We ran RPBE molecular dynamics on one impact of a neutral 14 eV Ar atom on graphite(0001) surface (incident axis tilted 60° from the surface normal, two top-layer C atoms 1.38 and 1.31 Å off axis, slab T = 0 K) (remark: not checked against measurements; the slab relaxed to another structure in this functional; one trajectory, not a mean) and found that its kinetic energy of the reflected Ar is 9.62 eV and its share of its energy that the reflected Ar keeps is 68.7 %.